Computed values

Within GGA-PBEsol, the (11-20) surface plane of TiCoSi4 (space group R-3m) (slab thickness = 3.6 Å) is found to have a surface energy σ of 1.75 J/m².
The (110) surface plane of GaNbO4 (space group I4_1md) (slab thickness = 4.6 Å) was studied in vdW-DF3-opt2 (remark: doubtful: it includes the strain energy of another functional's geometry), where its surface energy σ equals 0.97 J/m².